Calculated properties

Formula, Symmetry, System, Theory, Remark, Result
AgLuSe₂, P2₁2₁2₁, +2.4% uniaxial strain parallel to [100], PBEsol, -, "energy relative to the unstrained cell 1.919 meV/atom; uniaxial stress, positive in tension 1.150 GPa"
lithium hexafluoroarsenate, R3̄, "biaxial ε∥ = +1.6%, (0001) plane", r2SCAN, "doubtful: the pseudopotential, basis or grid may have caused an error", "energy relative to the unstrained cell -0.239 meV/atom; mean in-plane stress, positive in tension 0.510 GPa"
Sn₂S₃Se, Imm2, +2.4% uniaxial strain parallel to [100], r2SCAN, -, "energy relative to the unstrained cell 3.047 meV/atom; uniaxial stress, positive in tension 1.659 GPa"
hafnium titanate, Pc, "under biaxial strain of +1% in the (001) plane, other dimensions fixed", PET-OMat-S (machine-learned potential), -, "energy relative to the unstrained cell 3.196 meV/atom; mean in-plane stress, positive in tension 4.545 GPa"
InGa4Sb5, R3m, -1% uniaxial strain along [0001], LDA, -, "energy relative to the unstrained cell 0.865 meV/atom; uniaxial stress, positive in tension -0.898 GPa"
WTaS₂Se₂, P3m1, "biaxial ε∥ = +0.5%, (0001) plane", PBE+D3(BJ), -, "energy relative to the unstrained cell 0.663 meV/atom; mean in-plane stress, positive in tension 1.230 GPa"
Zn₃CdS₂Te₂, Cmm2, "biaxial ε∥ = -2%, (010) plane", PBEsol, -, "energy relative to the unstrained cell 6.582 meV/atom; mean in-plane stress, positive in tension -2.021 GPa"
zinc-blende CdTe, F-43m, "+1% uniaxial strain along [111], other dimensions held", r2SCAN+D3(BJ), -, "energy relative to the unstrained cell 0.581 meV/atom; uniaxial stress, positive in tension 0.696 GPa"
Co₅IrMoTa, Amm2, "under biaxial strain of +3% in the (001) plane, other dimensions fixed", SevenNet-0 (machine-learned potential), -, "energy relative to the unstrained cell 31.39 meV/atom; mean in-plane stress, positive in tension 12.34 GPa"
CuGaS2, P3m1, "-3% biaxial strain in the (0001) plane, other dimensions held", PBEsol, -, energy relative to the unstrained cell 22.70 meV/atom
Hg4Zn4S5Se3, Cm, +1% uniaxial strain along [100], MACE-MPA-0 (machine-learned potential), -, "energy relative to the unstrained cell 0.459 meV/atom; uniaxial stress, positive in tension 0.597 GPa"
antifluorite beryllium carbide, -, "biaxial ε∥ = +2.4%, (110) plane", PBEsol, -, "energy relative to the unstrained cell 12.44 meV/atom; mean in-plane stress, positive in tension 11.86 GPa"
NiPtIr₂Si₄, Pm, "under biaxial strain of +2.4% in the (100) plane, other dimensions fixed", SevenNet-0 (machine-learned potential), -, "energy relative to the unstrained cell 17.26 meV/atom; mean in-plane stress, positive in tension 7.676 GPa"
SiGe₇, P4̄3m, "biaxial ε∥ = +2%, (110) plane", r2SCAN, -, "energy relative to the unstrained cell 9.869 meV/atom; mean in-plane stress, positive in tension 3.336 GPa"
AlInScN₃, Imm2, +2.4% uniaxial strain parallel to [001], SevenNet-l3i5+D3(BJ) (machine-learned potential), -, "energy relative to the unstrained cell 5.430 meV/atom; uniaxial stress, positive in tension 6.575 GPa"
GaLuO₃, P3m1, "biaxial ε∥ = -1.2%, (0001) plane", RPBE+D3, -, "energy relative to the unstrained cell 3.398 meV/atom; mean in-plane stress, positive in tension -3.507 GPa"
Föppl-structure lithium peroxide, -, "biaxial ε∥ = -1.5%, (0001) plane", PET-OMat-S (machine-learned potential), -, "energy relative to the unstrained cell 2.721 meV/atom; mean in-plane stress, positive in tension -3.676 GPa"
Sn2Ge2SeSTe2, Pm, -3% biaxial strain in the (001) plane, r2SCAN+rVV10, doubtful, energy relative to the unstrained cell 13.04 meV/atom
Pt2Bi, P4/nmm, -1% biaxial strain in the (100) plane, PET-OMAD-S (machine-learned potential), -, "energy relative to the unstrained cell -0.064 meV/atom; mean in-plane stress, positive in tension 0.044 GPa"
GeSSe, -, "two-dimensional crystal, +2.4% in-plane uniaxial strain perpendicular to the shortest lattice vector", LDA, -, "energy relative to the unstrained cell 2.732 meV/atom; uniaxial stress, positive in tension 1.479 N/m"
rutile tin dioxide, -, "biaxial ε∥ = +2.4%, (110) plane", rigid-ion Morse (force field), -, "energy relative to the unstrained cell 20.62 meV/atom; mean in-plane stress, positive in tension 10.93 GPa"
arsenic pentoxide, Fdd2, "biaxial ε∥ = -1.2%, (100) plane", PBEsol, -, "energy relative to the unstrained cell 0.930 meV/atom; mean in-plane stress, positive in tension -0.561 GPa"
NbZrHf₂O₈, Pmm2, "biaxial ε∥ = -1.2%, (010) plane", LDA, -, "energy relative to the unstrained cell 3.723 meV/atom; mean in-plane stress, positive in tension -4.642 GPa"
Al₄CdMgO₈, F4̄3m, "biaxial ε∥ = -1.5%, (001) plane", PBE, -, "energy relative to the unstrained cell 3.197 meV/atom; mean in-plane stress, positive in tension -3.226 GPa"